Computed values

Task: estimate the DFT-LDA result for TiMgB4 [No. 47] (remark: doubtful: it includes the strain energy of another functional's geometry).
Answer: formation energy referenced to the P6/mmm phases of MgB2 and TiB2 75.14 meV atom⁻¹